Computed values

CoSi(100) slab with one N atom substituted at the Si site 3.0 Å below its Co/Si-terminated surface, structural relaxation displaces nitrogen from the site; BEEF-vdW on rescaled rev-vdW-DF2 geometries (remark: the same calculation in rev-vdW-DF2 missed its lab check on pure metals; the clean slab may be magnetic; run without spin, though it may be magnetic); substitution energy of N for Si (N referenced to gas-phase NH<sub>3</sub> minus 3/2 H<sub>2</sub>, Si to solid Si) 4.26 eV
Hf at an Ta site in a-Ta<sub>4</sub>N<sub>5</sub>, unweighted average over sites; RPBE on r²SCAN geometries (remark: not checked against measurements; a learned potential made the glass); formation energy of the substitutional atom, bulk Hf and Ta references -1.05 eV
Ni_Ti in TiSi<sub>2</sub>(111) (C54 phase, Si-terminated, site depth 1.0 Å), indices refer to a cell with a < b < c; rev-vdW-DF2 (remark: this method missed its lab check on pure metals; the clean surface is partly reconstructed); Ni-for-Ti replacement energy (reference states: ferromagnetic solid for Ni, elemental solid for Ti) 0.85 eV; solute segregation energy (zero at the corresponding site 4.7 Å deep, negative where this site is more stable) -1.19 eV
N-doped W(100) (one substitutional dopant, site 4.6 Å below the surface), structural relaxation displaces nitrogen from the site; BEEF-vdW on rescaled rev-vdW-DF2 geometries (remark: the same calculation in rev-vdW-DF2 missed its lab check on pure metals); substitution energy of N for W (N referenced to gas-phase NH<sub>3</sub> minus 3/2 H<sub>2</sub>, W to solid W) 3.23 eV
K at an Ru site in a-Ru<sub>50</sub>Ta<sub>50</sub>, unweighted average over sites; PBEsol on r²SCAN geometries (remark: not checked against measurements; a learned potential made the glass; only 2 sites gave a value); formation energy of the substitutional atom, bulk K and Ru references 5.94 eV
IrAl(110) slab with one H atom substituted at the Ir site 4.4 Å below its Al/Ir-terminated surface, H sits at the side of the vacancy, whose formation is included; rev-vdW-DF2 (remark: this method missed its lab check on pure metals); substitution energy (H taken from gaseous ½ H2, Ir returned to solid Ir) 1.89 eV
C_Rh substitutional defect in the outermost plane of the stepped Rh(211) facet, structural relaxation displaces carbon from the site; rev-vdW-DF2 (remark: this method missed its lab check on pure metals); ΔE for host + CH<sub>4</sub>(g) → host with C in place of one Rh + 2 H<sub>2</sub>(g) + Rh(s) 1.38 eV; solute segregation energy (zero at the corresponding site 4.5 Å deep, negative where this site is more stable) -2.13 eV
Ru in place of one Si atom in the top plane of the Ni/Si-terminated NiSi(111) surface, axes b < a < c, Ru relaxes off the site; rev-vdW-DF2 (remark: this method missed its lab check on pure metals; a whole plane shifted sideways, so it may depend on the slab's size; metastable, as a structure with a displaced host atom lies lower); substitution energy E<sub>sub</sub> (Ru on the Si site, elemental solid reference states) 1.90 eV; solute segregation energy (zero at the corresponding site 4.9 Å deep, negative where this site is more stable) -0.58 eV